First-principles data

* orthorhombic Y3MnAl4O12 in #73, ion: Cu, by: interstitial, directions: 1: r2SCAN+U (on a learned potential's structures, which DFT didn't relax again where its forces were small, with any size correction from that potential's own relaxations) (remark: here with no correction for the supercell's size) migration barrier for interstitial Cu along the easiest path 0.57 eV